{"compound": "Mn2GaGe", "space_group": "I4mm", "method": "r2SCAN", "B [GPa]": 71}
{"compound": "Ba2Bi2O2Se3", "space_group": "C2/m", "system": "at 300 K", "method": "r2SCAN+rVV10", "κL along a in a single 100 nm grain [W/(m K)]": 0.82, "lattice thermal conductivity κL of an individual 100 nm crystallite along the b axis [W/(m K)]": 2.2, "grain-interior phonon thermal conductivity parallel to c at 100 nm grain size [W/(m K)]": 0.83}
{"compound": "As2SeS2", "space_group": "R-3m", "system": "hole carriers", "method": "HSE06 + spin-orbit coupling", "thermopower S with 1e+18 carriers/cm³ at 600 K [uV/K]": 704, "thermopower S with 1e+19 carriers/cm³ at 600 K [uV/K]": 506, "thermopower S with 1e+20 carriers/cm³ at 600 K [uV/K]": 310, "thermopower S with 1e+21 carriers/cm³ at 600 K [uV/K]": 134}
{"compound": "BaGa2GeS6", "space_group": "P1", "method": "r2SCAN", "nearest-neighbour bond length d(Ge–S) [Å]": 2.21, "nearest-neighbour bond length d(Ga–S) [Å]": 2.25, "nearest-neighbour bond length d(Ba–S) [Å]": 3.43}